Al$_5$Zr$_{16}$N$_{12}$ (space group Pmma, orthorhombic) was studied in r²SCAN, where its shear modulus equals 118 GPa and its Young's modulus E equals 295 GPa.

antiferroelectric potassium cyanide was studied in HSE06, where its computed band gap equals 6.89 eV.

Within r2SCANh, Cd$_{27}$Be$_6$Ga$_2$S$_{35}$ (space group P1, triclinic) is found to have a formation energy per atom of -0.86 eV per atom.

Mo2BC (space group Cmcm) was studied in r²SCAN, where its formation energy per atom equals -0.28 eV per atom.

Co$_7$Ir$_3$ (space group Amm2, orthorhombic) was studied in r²SCAN, where its formation energy per atom equals 0.05 eV per atom.

Within G₀W₀@r2SCAN, Bi$_6$TeO$_{12}$ (space group R-3, rhombohedral) is found to have a computed QP gap at the G0W0 level of 3.82 eV.

Within r²SCAN, the (0001) surface of Ti$_2$W$_2$N$_5$ (space group P-3m1, trigonal) is found to have a work function φ of 7.14 eV.

Ca$_2$GaNbO$_6$ (space group P2$_1$/c, monoclinic) was studied in r²SCAN, where its B$_0$ equals 182 GPa.